Calculated properties

formula	space group	theory	remark	mixing enthalpy with respect to I4̄2m CdIn₂SiAs₄ and I4̄2m CdIn₂SiP₄ [meV/atom]
CdIn₂SiAs₃P	Cm, #8	optB88-vdW	doubtful: it includes the strain energy of another functional's geometry	3.334
CdIn₂SiAsP₃	Cm, #8	mBEEF	doubtful: it includes the strain energy of another functional's geometry	3.299